Computed values

When Bi substituting for Te in Cd3SSeTe (P3m1) (under -1.5% of biaxial strain in the (0001) plane (on the ordered crystal's own axes), 1 in 4) is calculated with PBEsol (remark: doubtful: the moment doesn't fit the electron count, so bands are partly filled on this k-mesh), the total spin moment per cell is 0.666 Bohr magnetons and the maximum site-projected spin moment is 0.182 Bohr magnetons.
We ran PBE on a substitutional aluminum impurity at the silicon site in willemite-II trisilicon tetranitride (16.7% Al substitution) (remark: doubtful) and found that its total spin moment per cell is 0.013 Bohr magnetons and its maximum site-projected spin moment is 0.001 Bohr magnetons.